Calculated properties

Task: estimate the r2SCAN+rVV10//rev-vdW-DF2 result for the dissociation of adsorbed HI into adsorbed H and I on Mo(111) (remark: the same calculation in rev-vdW-DF2 missed its lab check).
Answer: activation barrier relative to the adsorbed reactant 0.13 eV and transition-state energy referenced to the vapour-phase reactant -0.79 eV

Q: What does rev-vdW-DF2 give for the reaction HCOOH* → HCO* + OH* on Ru(0001) precovered with 1.9 (Cp) per nm² (1.59 nm² cell) (remark: this method missed its lab check on clean surfaces' barriers; a reactant or product has no intact minimum)?
A: The activation barrier relative to the adsorbed reactant is 0.03 eV.

Q: What does optB88-vdW//rev-vdW-DF2 give for the reaction Rh(MeCp)* → Rh* + (MeCp)* on Rh(111) (remark: the same calculation in rev-vdW-DF2 missed its lab check; DFT didn't follow the whole path)?
A: The activation barrier relative to the adsorbed reactant is 1.02 eV.

Q: What does rev-vdW-DF2 give for dissociation of adsorbed cyclo[CCH$_2$CH$_2$CHCHCH$_2$CH$_2$CH] into cyclo[CCH$_2$CH$_2$CHCCH$_2$CH$_2$CH]* and H* on Ir(111) (remark: this method missed its lab check)?
A: The activation barrier relative to the adsorbed reactant is 0.14 eV.

Q: What does optB88-vdW//rev-vdW-DF2 give for the reaction Mo(NH3)F3* → MoF3* + NH3* on Mo/N-terminated β-Mo2N(001) (remark: the same calculation in rev-vdW-DF2 missed its lab check)?
A: The activation barrier relative to the adsorbed reactant is 0.95 eV.

Task: estimate the RPBE//rev-vdW-DF2 result for the reaction Ni(Me-amd)* → Ni* + Me-amd* on Al/Ni-terminated NiAl(110) precovered with 4.3 CN per nm² (0.94 nm² cell, Me-amd: N,N'-dimethylacetamidinate) (remark: the surface itself rearranges; the saddle has no imaginary mode on a rigid slab; the layer rearranges into a higher form than its reference, and a lower one may exist; the search may have missed a lower arrangement of the layer).
Answer: activation barrier relative to the adsorbed reactant 0.18 eV